Compound; Space group; Method; Formation energy [eV/atom]
Al6As2PSb3; #157; PBE; -0.30